gallium zinc oxide (amorphous, 5 Ga per 1 Zn), Ga atom (neighbours O at 1.78, 1.82, 1.88 and 1.88 Å; nearest metal Ga at 2.98 Å; 4.59 Å from the defect) at an O vacancy (charge +1; the missing O was bonded to 2 Ga and 1 Zn; nearest metals Ga at 1.9 Å, Ga at 1.9 Å, Zn at 2.6 Å, Ga at 3.1 Å and Ga at 3.3 Å) / HSE06 on r2SCAN geometries (remark: a learned potential made the glass; this form is never the stable one in HSE06) / net s spin on the atom (in its PAW sphere): 0.003 electrons / net p spin on the atom (in its PAW sphere): 0.005 electrons / net d spin on the atom (in its PAW sphere): 0.001 electrons